formula  symmetry  case  theory  a [angstrom]  lattice parameter b [angstrom]  lattice constant c [angstrom]  volumetric mass density [g/cm³]  ⟨dNN⟩ [angstrom]  shortest Bi–neighbor distance in the first coordination shell [angstrom]
AuBi8Pd  C222  -1.5% strain applied along the [010] axis  DFT (PBEsol)  6.676  12.49  6.744  11.67  2.913  2.885